Simulation summary

DFT-PBE run on niccolite (NiAs), (10-10) in-plane biaxial strain of -1% finished: density of states within about 0.2 eV of the Fermi level = 0.569 states/eV per atom, mean Fermi velocity = 5.339 10⁵ m/s, energy relative to the unstrained cell = 1.447 meV/atom, mean in-plane stress, positive in tension = -1.583 GPa